SOGGA run on Zr2CdAl (#123) finished: volume = 20 Å³/atom